First-principles data

[r2SCAN+rVV10] clean (110) face of GaAs, reaction Be (adatom) + Ga (top layer) → Be (top layer) + Ga (adatom) (incorporation of an adatom), periodic surface cell, 1.35 nm²: mean length of the Be atom's bonds to the host (as an adatom) = 2.24 Å, mean length of the Be atom's bonds to the host (in the top layer) = 2.19 Å